- the second transition state in the aqueous cleavage of the Si-H bond of SiH(SiH3)F-H (a cluster model of silicon) by HF, 3 further explicit waters, etchant at 1 mol/L, associative path; at this point: Si-H breaks and H transfer: B3LYP-D4/C-PCM Si-H bond distance (bond to the leaving group) 1.787 Å, imaginary frequency (absolute value) 915 cm^-1